Computed values

crystal  system  method  remark  Ea relative to separately adsorbed reactants [eV]
step in which adsorbed MoHOF₃ and adsorbed H react to give adsorbed MoOF₃ and adsorbed H₂ on Mo(110)  -  optB88-vdW//rev-vdW-DF2  the same calculation in rev-vdW-DF2 missed its lab check; only an estimate, as no saddle converged  0.85
reaction Al(CH3CH(CH2)CH3)3* + TiCpCl3* → Al(CH3CH(CH2)CH3)3Cl* + TiCpCl2* on Al-terminated Al3Ti(110)  -  r2SCAN+rVV10//rev-vdW-DF2  the same calculation in rev-vdW-DF2 missed its lab check; may include the slab's own magnetism; only an estimate, as no saddle converged  0.39
reaction Ni(Me-amd)* + H* → Ni* + HMe-amd* on Ni-terminated δ-Ni2Si(100) (axes b < a < c)  HMe-amd: N,N'-dimethylacetamidine, Me-amd: N,N'-dimethylacetamidinate  RPBE//rev-vdW-DF2  the saddle is only one stage's, and another may be higher; DFT didn't follow the whole path  0.72
SiF* + H* → HF* + Si* on CoSi (100), mixed Co–Si terminated surface  -  rev-vdW-DF2  this method missed its lab check  1.51
the reaction CH3C(O)CHC(CH2)O* + O* → CH2C(O)CHC(CH2)O* + OH* on Ru(10-11)  -  r2SCAN+rVV10//rev-vdW-DF2  the same calculation in rev-vdW-DF2 missed its lab check  1.01
conversion of adsorbed MoCl₅ and adsorbed SiH₃ into adsorbed MoCl₄ and adsorbed SiH₃Cl on Si-terminated Mo₃Si(110)  -  r2SCAN+rVV10//rev-vdW-DF2  the same calculation in rev-vdW-DF2 missed its lab check; close to its periodic image, so may depend on the cell's size  1.22
conversion of adsorbed TaCl₅ and adsorbed AlCl₃ into adsorbed AlCl₄ and adsorbed TaCl₄ on Al-terminated Al₃Ta(110)  -  rev-vdW-DF2  this method missed its lab check; close to its periodic image, so may depend on the cell's size; the barrier may be too low, as DFT didn't follow the whole path  0.64
reaction TiCpCl3* + H* → TiCl3* + CpH* on Si-terminated C54-TiSi2(111)  -  optB88-vdW//rev-vdW-DF2  the same calculation in rev-vdW-DF2 missed its lab check; the path may rise further; only an estimate, as no saddle converged  2.05
cyclo[CCHCHCHCHCH]* + O* → cyclo[CCHCHCCHCH]* + OH* on W(110)  -  r2SCAN+rVV10//rev-vdW-DF2  the same calculation in rev-vdW-DF2 missed its lab check  1.60
reaction of adsorbed Si₃H₈ with adsorbed F to form adsorbed SiH₃SiH₂SiH₂ and adsorbed HF on the Si-terminated (10-12) facet of TaSi₂  -  r2SCAN+rVV10//rev-vdW-DF2  the same calculation in rev-vdW-DF2 missed its lab check; a lower path, on which other bonds change too, may exist; only an estimate, as no saddle converged  2.04
the reaction CH3C(N)NC(CH2)O* + O* → CH3C(N)NC(CH)O* + OH* on Cu(111)  -  r2SCAN+rVV10//rev-vdW-DF2  the same calculation in rev-vdW-DF2 missed its lab check  1.30
NH₃* + Cl* → NH₂* + HCl* on CoSi₂(110) (Co/Si termination)  -  rev-vdW-DF2  this method missed its lab check  1.23
conversion of surface-bound Sc(C5H5)2Cl and AlI₂ into surface-bound Sc(C5H5)2 and AlClI₂ on the Al₃Sc(111) slab with mixed Al/Sc termination  -  rev-vdW-DF2  this method missed its lab check  0.34
reaction of adsorbed Ru(C₂H₅)Cl(CO)₃ with adsorbed H to form adsorbed RuCl(CO)₃ and adsorbed C₂H₆ on the Al-terminated (100) facet of RuAl  -  RPBE//rev-vdW-DF2  a much lower path may exist  1.69
the reaction IrF6* + BH2* → IrF5* + BH2F* on Ir(211)  -  RPBE//rev-vdW-DF2  DFT didn't follow the whole path; further bonds break past the saddle  0.51
reaction Ni(CH2CHCH2)(Cp)* + O* → Ni(cyclo[CCHCHCHCH])(CH2CHCH2)* + OH* on Ni(111)  -  RPBE//rev-vdW-DF2  a lower minimum lies just before the saddle  0.96